DFT-PBEsol gives the (110) surface of Ti3VFe4 [P4/mmm] (4.1 Å film) an average nearest-neighbor distance of 2.316 Å, a slab thickness between the outermost nuclei of 2.127 Å and a shortest interatomic distance of 2.226 Å. DFT-PBEsol predicts that a neutral Ti vacancy defect (Vac(Ti)) (site 1 of 5) in CrTi5C2N4 [#1] (24-atom cell, from the pure elements) has an E_f of 5.6 eV. DFT-HSE06 predicts that K11SrNa4Ag8As8 [Cm] has a calculated widest gap in the density of states around E_F of 1.275 eV and a calculated energy gap between occupied and unoccupied states of 0.000 eV. DFT-PBEsol gives SnPb4SSe4 [#87] an elastic stiffness coefficient c44 of 17.91 GPa, a VRH Poisson's ratio of 0.264, a speed of sound (longitudinal, polycrystalline) of 3.510 km/s, a transverse sound velocity v_t of the polycrystalline aggregate of 1.987 km/s and a Debye temperature from elastic wave velocities of 218.2 K. DFT (LDA) gives a neutral Se vacancy defect (Vac(Se)) (site 1 of 4) in PtSn3S4Se4 [#1] (24-atom cell, from the pure elements) (remark: doubtful: it includes the strain energy of another functional's geometry) an E_f of 1.4 eV. GAM gives the SnCs2Br4I2(100) surface [#139] (7.9 Å film) an IP of 6.2 eV. DFT-r2SCAN gives a neutral Ti vacancy defect (Vac(Ti)) (next to 10 Al and 2 Ti) in Ti2PtAl3 intermetallic [#74] (24-atom cell) a mean outward displacement of first-shell atoms from the defect site of -0.010 Å and a greatest distance moved by any host atom of 0.050 Å. DFT-r2SCAN gives a neutral Rh-on-Ga antisite (Rh(Ga)) in Y2RhGa6 intermetallic [#147] (27-atom cell) a mean outward displacement of first-shell atoms from the defect site of -0.018 Å and a greatest distance moved by any host atom of 0.150 Å.